gaseous RuMe(CO), name: carbonyl(methyl)ruthenium by binary-encounter-Bethe (BEB) theory on G0W0 levels//ωB97X-D3(BJ) (remark: not checked against measurements) -> total ionization cross section at an incident electron energy of 8 eV 0.0390 Å², total ionization cross section at an incident electron energy of 10 eV 0.806 Å², total ionization cross section at an incident electron energy of 12 eV 1.91 Å², total ionization cross section at an incident electron energy of 15 eV 3.58 Å², total ionization cross section at an incident electron energy of 20 eV 6.61 Å², total ionization cross section at an incident electron energy of 30 eV 10.5 Å²
gaseous Ru(EtCp)Et(CO), name: carbonyl(ethyl)(ethylcyclopentadienyl)ruthenium by binary-encounter-Bethe (BEB) theory on Hartree-Fock orbitals with an ωB97M-V threshold (remark: not checked against measurements) -> total ionization cross section at an incident electron energy of 8 eV 0.106 Å², total ionization cross section at an incident electron energy of 10 eV 0.987 Å², total ionization cross section at an incident electron energy of 12 eV 2.39 Å²
gaseous RhCp(C2Me2), name: (2-butyne)(cyclopentadienyl)rhodium by binary-encounter-Bethe (BEB) theory on G0W0 levels//ωB97X-D3(BJ) (remark: not checked against measurements) -> total ionization cross section at an incident electron energy of 8 eV 0.0542 Å², total ionization cross section at an incident electron energy of 10 eV 1.53 Å², total ionization cross section at an incident electron energy of 12 eV 3.52 Å², total ionization cross section at an incident electron energy of 15 eV 6.92 Å², total ionization cross section at an incident electron energy of 20 eV 13.5 Å², total ionization cross section at an incident electron energy of 30 eV 22.5 Å²
gaseous GeMe(NH2)2, name: diamido(methyl)germanium by binary-encounter-Bethe (BEB) theory on G0W0 levels//ωB97X-D3(BJ) (remark: not checked against measurements) -> total ionization cross section at an incident electron energy of 8 eV 0.117 Å², total ionization cross section at an incident electron energy of 10 eV 0.462 Å², total ionization cross section at an incident electron energy of 12 eV 1.16 Å², total ionization cross section at an incident electron energy of 15 eV 2.63 Å², total ionization cross section at an incident electron energy of 20 eV 5.49 Å², total ionization cross section at an incident electron energy of 30 eV 9.42 Å²
gaseous GeMe2I, name: iododimethylgermanium by binary-encounter-Bethe (BEB) theory on G0W0 levels//ωB97X-D3(BJ) (remark: not checked against measurements) -> total ionization cross section at an incident electron energy of 8 eV 0.00738 Å², total ionization cross section at an incident electron energy of 10 eV 0.500 Å², total ionization cross section at an incident electron energy of 12 eV 1.91 Å², total ionization cross section at an incident electron energy of 15 eV 4.24 Å², total ionization cross section at an incident electron energy of 20 eV 8.20 Å², total ionization cross section at an incident electron energy of 30 eV 13.0 Å²
gaseous RuMe2, name: dimethylruthenium by binary-encounter-Bethe (BEB) theory on G0W0 levels//ωB97X-D3(BJ) (remark: not checked against measurements) -> total ionization cross section at an incident electron energy of 8 eV 0.0964 Å², total ionization cross section at an incident electron energy of 10 eV 0.894 Å², total ionization cross section at an incident electron energy of 12 eV 2.10 Å², total ionization cross section at an incident electron energy of 15 eV 4.14 Å², total ionization cross section at an incident electron energy of 20 eV 7.45 Å², total ionization cross section at an incident electron energy of 30 eV 11.6 Å²
gaseous Sn(Me-amd)2, name: bis(N,N'-dimethylacetamidinato)tin by binary-encounter-Bethe (BEB) theory on Hartree-Fock orbitals with an ωB97M-V threshold (remark: not checked against measurements) -> total ionization cross section at an incident electron energy of 8 eV 0.334 Å², total ionization cross section at an incident electron energy of 10 eV 1.70 Å², total ionization cross section at an incident electron energy of 12 eV 3.16 Å², total ionization cross section at an incident electron energy of 15 eV 5.97 Å², total ionization cross section at an incident electron energy of 20 eV 12.6 Å², total ionization cross section at an incident electron energy of 30 eV 22.7 Å²
gaseous Ni(OAc), name: (acetato)nickel by binary-encounter-Bethe (BEB) theory on G0W0 levels//ωB97X-D3(BJ) (remark: not checked against measurements) -> total ionization cross section at an incident electron energy of 8 eV 0.00404 Å², total ionization cross section at an incident electron energy of 10 eV 0.214 Å², total ionization cross section at an incident electron energy of 12 eV 0.745 Å², total ionization cross section at an incident electron energy of 15 eV 1.90 Å², total ionization cross section at an incident electron energy of 20 eV 4.31 Å², total ionization cross section at an incident electron energy of 30 eV 7.90 Å²
gaseous GaMe(AsH3), name: (arsine)(methyl)gallium by binary-encounter-Bethe (BEB) theory on G0W0 levels//ωB97X-D3(BJ) (remark: not checked against measurements) -> total ionization cross section at an incident electron energy of 8 eV 0.152 Å², total ionization cross section at an incident electron energy of 10 eV 0.758 Å², total ionization cross section at an incident electron energy of 12 eV 1.58 Å², total ionization cross section at an incident electron energy of 15 eV 3.35 Å², total ionization cross section at an incident electron energy of 20 eV 6.43 Å², total ionization cross section at an incident electron energy of 30 eV 10.2 Å²
gaseous IrCp(C4H6), name: (butadiene)(cyclopentadienyl)iridium by binary-encounter-Bethe (BEB) theory on G0W0 levels//ωB97X-D3(BJ) (remark: not checked against measurements) -> total ionization cross section at an incident electron energy of 8 eV 0.178 Å², total ionization cross section at an incident electron energy of 10 eV 1.67 Å², total ionization cross section at an incident electron energy of 12 eV 3.73 Å², total ionization cross section at an incident electron energy of 15 eV 7.47 Å², total ionization cross section at an incident electron energy of 20 eV 14.1 Å², total ionization cross section at an incident electron energy of 30 eV 23.3 Å²
gaseous Ti(NMe2)2(OH), name: bis(dimethylamido)(hydroxo)titanium by binary-encounter-Bethe (BEB) theory on Hartree-Fock orbitals with an ωB97M-V threshold (remark: not checked against measurements) -> total ionization cross section at an incident electron energy of 8 eV 0.157 Å², total ionization cross section at an incident electron energy of 10 eV 0.573 Å², total ionization cross section at an incident electron energy of 12 eV 1.31 Å²